Calculations on Os<sub>i</sub> in diamond cubic silicon (charge +1, spin 1/2, about D2d symmetry, nucleus: Si with 4 Si at 2.36 to 2.38 Å and 1 Os at 2.75 Å, 2.75 Å from the atom with the most spin, mean of 2 alike) with PBEsol on HSE06 geometries (remark: sensitive to the k-mesh; rough, as it's sensitive to the k-mesh; the isotropic part lacks core polarization) yield an isotropic ²⁹Si hyperfine coupling a of 4.72 MHz and an axial ²⁹Si hyperfine coupling b (A∥ = a + 2b) of -1.59 MHz.